First-principles data

Al8Au4SrSi(100) surface (#99), SrAu2Al4 termination above Au2Al4Si
functional: DFT (r2SCAN)
work function Φ: 4.0 eV

Zr3Te4 (C2/m), (10-1) surface, ending in Te over Zr
functional: r2SCAN+rVV10
work function Φ: 4.1 eV

A15 IrNb3(100) surface, Nb termination above Nb2Ir
functional: DFT (r2SCAN)
work function Φ: 3.8 eV

Zr5HfN6(131) surface (#12), Zr5HfN6 termination above Zr5HfN6
functional: DFT (r2SCAN)
work function Φ: 2.1 eV

Zn2AuRhBa4(0001) surface (#187), Ba termination above AuZn
functional: r2SCAN+rVV10
work function Φ: 2.5 eV

InAuY2(100) surface (#123), AuIn termination above 2 Y
functional: DFT (r2SCAN)
work function Φ: 4.4 eV

Hf4C3O(010) surface (#65), Hf2C2 termination above Hf2CO
functional: DFT (r2SCAN)
work function Φ: 3.2 eV

In8CoHo2(001) surface (#123), HoIn termination above 2 In
functional: DFT (r2SCAN)
work function Φ: 3.5 eV

Mn5Co6Ga (Cmmm), (001) surface, ending in 3 Co over 3 Mn
functional: DFT (r2SCAN)
work function Φ: 4.0 eV

AuLa5Se4(001) surface (#71), half a plane of LaSe termination above LaSe, LaSe and LaSe
functional: r2SCAN+rVV10
work function Φ: 2.2 eV

Cu3Mg2Si(10-11) surface (#194), MgCu termination above Si
functional: DFT (r2SCAN)
work function Φ: 4.4 eV

Cr2GeS4(111) surface (#227), half a plane of Cr termination above Ge
functional: DFT (r2SCAN)
work function Φ: 4.6 eV

IrSrO4(010) surface (#57), 2 O termination above O
functional: DFT (r2SCAN)
work function Φ: 6.4 eV

tau1-Al3Fe3Si2(10-1) surface, FeSi termination above Al
functional: DFT (r2SCAN)
work function Φ: 4.1 eV

antifluorite dirhodium phosphide(100) surface, 2 Rh termination above P
functional: DFT (r2SCAN)
work function Φ: 4.7 eV

Sc6AsS5(131) surface (#12), Sc6AsS5 termination above Sc6AsS5
functional: DFT (r2SCAN)
work function Φ: 2.9 eV